We ran r2SCAN+U+rVV10 on CsAgMoCl6 (P312) and found that its magnitude of e²qQ/h at the Cl site is 21.5 MHz and its position of the highest-frequency peak in the chlorine NQR spectrum is 11.5 MHz.
We ran r2SCAN on triclinic RaSrLaBiO₆ (P1̄) and found that its number of 5d electrons per lanthanum atom in filled states is 1.3, its barycentre of the filled part of the La 5d band referenced to the valence band edge Ev is -1.94 eV, its number of 4f electrons per lanthanum atom in filled states is 0.3, its barycentre of the filled part of the La 4f band referenced to the valence band edge Ev is -0.96 eV, its number of 6s electrons per bismuth atom in filled states is 1.0 and its barycentre of the filled part of the Bi 6s band referenced to the valence band edge Ev is -7.87 eV.
We ran r2SCAN on HfIrPtZn (I-4m2) and found that its number of 5d electrons per hafnium atom in filled states is 3.2, its occupied Hf 5d band centre relative to EF is -3.48 eV, its number of 5d electrons per iridium atom in filled states is 8.2, its occupied Ir 5d band centre relative to EF is -2.89 eV, its number of 5d electrons per platinum atom in filled states is 9.0 and its occupied Pt 5d band centre relative to EF is -4.06 eV.
When orthorhombic Pt₅Sn (Cmmm) is calculated with r2SCAN, the elastic stiffness constant C11 is 277 GPa, the elastic stiffness constant C12 is 211 GPa, the elastic stiffness constant C13 is 212 GPa, the elastic stiffness constant C22 is 289 GPa, the elastic stiffness constant C23 is 216 GPa and the elastic stiffness constant C33 is 285 GPa.
We ran r2SCAN on Ba2Sr2Pt3 (C2/m) and found that its formation energy per atom is -0.7 eV/atom.
When tetragonal La₁₅In₄Sn (P4/mmm) is calculated with r2SCAN, the saturation magnetisation μ_0M_s is 0.022 T and the spin polarization at EF is -1 %.
We ran HSE06 on trigonal Ga₄Cr₂O₉ (P3̄c1) and found that its largest absolute integrated magnetization in any Cr atomic sphere is 2.44 Bohr magnetons.
When Cs2Y2ZrSe6 (C2/m) is calculated with r2SCAN+rVV10, the energy above the convex hull is 0.0 meV atom⁻¹, the cohesive energy Ec is 4.87 eV/atom and the D_calc is 4.62 g/cm^3.
When Mg2Zn3Ga3 (Pmmm) is calculated with r2SCAN, the reflectivity at 450 nm is 87 %, the reflectivity at 550 nm is 86 %, the reflectivity at 633 nm is 85 % and the reflectivity at 650 nm is 85 %.
We ran r2SCAN on orthorhombic Ru₆Ga₅Al (Cmmm) and found that its average net Bader charge per Ru atom is -0.80 e, its average net Bader charge per Ga atom is 0.54 e and its average net Bader charge per Al atom is 2.07 e.
When tetragonal Al₂BiP (I4̄2d) is calculated with r2SCAN+rVV10, the ab-plane effective electron mass is 0.26 m₀ and the electron m* (∥ c) is 0.95 m₀.
When L12 TaRh₃ is calculated with r2SCAN, the bulk modulus B0 is 287 GPa.